| crystal | system | functional | remark | segregation energy relative to the same defect in bulk TiSi2 (negative = favourable) [eV] |
|---|---|---|---|---|
| diffusion of the pair of substitutional Al and a vacancy on Ti sites along the (131) twin boundary in C54 TiSi2 | taking a as the shortest and c as the longest cell axis | DFT (PBEsol) | not checked against measurements | -1.56 |